r2SCAN gives a (110)-oriented NiSc2Mg surface [No. 123] (9.0 Å slab) a γ_surf of 1.22 J/m².
SevenNet-l3i5 (machine-learned potential) gives a (100)-oriented Zn3CdO4 surface [No. 121] (11.7 Å slab) a γ_surf of 1.65 J/m².